Computed values

Calculations on SrMg2Ag4Zn intermetallic (R-3m) with DFT (r2SCAN) yield a Bader volume averaged over Sr sites of 21.5 Å^3, a Bader volume averaged over Mg sites of 7.8 Å^3, a Bader volume averaged over Ag sites of 29.7 Å^3 and a Bader volume averaged over Zn sites of 15.1 Å^3. With DFT (r2SCAN), we obtain for SrLa2Ag2Al7 intermetallic (R-3m) a Bader volume averaged over Sr sites of 19.0 Å^3, a Bader volume averaged over La sites of 23.6 Å^3, a Bader volume averaged over Ag sites of 25.5 Å^3 and a Bader volume averaged over Al sites of 19.9 Å^3. With DFT (r2SCAN), we obtain for scandium nitride (Sc5N4) (R-3m) a Bader volume averaged over Sc sites of 10.5 Å^3 and a Bader volume averaged over N sites of 14.4 Å^3. With r²SCAN+rVV10, we obtain for strontium indium selenide (SrIn4Se7) (Pmn2_1) a Bader volume averaged over Sr sites of 24.3 Å^3, a Bader volume averaged over In sites of 20.3 Å^3 and a Bader volume averaged over Se sites of 36.7 Å^3. With r²SCAN+U, we obtain for silver chromium oxide (Ag2CrO2) (P-3m1) a Bader volume averaged over Ag sites of 17.6 Å^3, a Bader volume averaged over Cr sites of 7.5 Å^3 and a Bader volume averaged over O sites of 11.3 Å^3. With r²SCAN+U, we obtain for nickel niobium oxide (Ni4Nb2O9) (Pbcn) a Bader volume averaged over Ni sites of 8.6 Å^3, a Bader volume averaged over Nb sites of 9.3 Å^3 and a Bader volume averaged over O sites of 11.8 Å^3. Calculations on SrNiGe2Si (I4mm) with DFT (r2SCAN) yield a Bader volume averaged over Sr sites of 17.2 Å^3, a Bader volume averaged over Ni sites of 15.5 Å^3, a Bader volume averaged over Ge sites of 19.6 Å^3 and a Bader volume averaged over Si sites of 19.8 Å^3. Calculations on hafnium cobalt silicide (Hf3Co4Si4) (Immm) with DFT (r2SCAN) yield a Bader volume averaged over Hf sites of 12.9 Å^3, a Bader volume averaged over Co sites of 12.8 Å^3 and a Bader volume averaged over Si sites of 15.2 Å^3. With DFT (r2SCAN), we obtain for Y2ZrPt9 intermetallic (P4/mmm) a Bader volume averaged over Y sites of 12.2 Å^3, a Bader volume averaged over Zr sites of 11.4 Å^3 and a Bader volume averaged over Pt sites of 18.5 Å^3. With DFT (r2SCAN), we obtain for calcium manganese chromium nitride (Ca2MnCrN4) (Pmmn) a Bader volume averaged over Ca sites of 12.5 Å^3, a Bader volume averaged over Mn sites of 12.3 Å^3, a Bader volume averaged over Cr sites of 8.0 Å^3 and a Bader volume averaged over N sites of 15.2 Å^3. Calculations on Cu2InGaSe4 (I-4) with DFT (r2SCAN) yield a Bader volume averaged over Cu sites of 15.5 Å^3, a Bader volume averaged over In sites of 20.9 Å^3, a Bader volume averaged over Ga sites of 15.0 Å^3 and a Bader volume averaged over Se sites of 29.6 Å^3. With DFT (r2SCAN), we obtain for calcium scandium aluminum selenide (Ca2ScAlSe5) (Cmc2_1) a Bader volume averaged over Ca sites of 14.5 Å^3, a Bader volume averaged over Sc sites of 10.8 Å^3, a Bader volume averaged over Al sites of 5.9 Å^3 and a Bader volume averaged over Se sites of 34.4 Å^3. Calculations on MgCoZn12 intermetallic (C2/m) with DFT (r2SCAN) yield a Bader volume averaged over Mg sites of 5.9 Å^3, a Bader volume averaged over Co sites of 14.5 Å^3 and a Bader volume averaged over Zn sites of 14.9 Å^3. Calculations on WO(P2O7) (Pnma) with DFT (r2SCAN) yield a Bader volume averaged over W sites of 8.9 Å^3, a Bader volume averaged over P sites of 2.9 Å^3 and a Bader volume averaged over O sites of 16.5 Å^3. Calculations on calcium tantalum vanadium oxide (Ca2TaVO6) (P-1) with r²SCAN+U yield a Bader volume averaged over Ca sites of 11.8 Å^3, a Bader volume averaged over Ta sites of 8.8 Å^3, a Bader volume averaged over V sites of 7.7 Å^3 and a Bader volume averaged over O sites of 12.9 Å^3. With DFT (r2SCAN), we obtain for lutetium mercury sulfide (Lu2HgS4) (Fd-3m) a Bader volume averaged over Lu sites of 13.7 Å^3, a Bader volume averaged over Hg sites of 25.6 Å^3 and a Bader volume averaged over S sites of 29.3 Å^3.